compound	functional	remark	log10 of the forward rate coefficient in s⁻¹ at 200 °C	log10 of the forward rate coefficient in s⁻¹ at 300 °C	log10 of the forward rate coefficient in s⁻¹ at 400 °C
breakdown of RuH2(PF3)4 already adsorbed on Al/Ru-terminated RuAl(110) into RuH2(PF3)3* and PF3*	harmonic transition-state theory on r²SCAN+rVV10//rev-vdW-DF2	the same calculation in rev-vdW-DF2 missed its lab check on barriers; a pose with a barely broken bond is lower; only an estimate, as no saddle converged; the slab's lower magnetic state isn't used	9.5	10.0	10.4